First-principles data

With LAK on r2SCAN geometries, we obtain for an O atom (bonded to 1 In, 1 Ga and 2 Zn; 2.94 Å from the defect) at interstitial H (charge +1; as a hydroxyl; nearest metals Zn at 2.5 Å, Zn at 2.5 Å, In at 2.8 Å, Zn at 3.4 Å and In at 3.5 Å) in underdense amorphous InGaZnO₄ of density 5.53 g/cm³ (remark: such values missed their lab check; a learned potential made the glass) a C_Q(¹⁷O) of -2.26 MHz.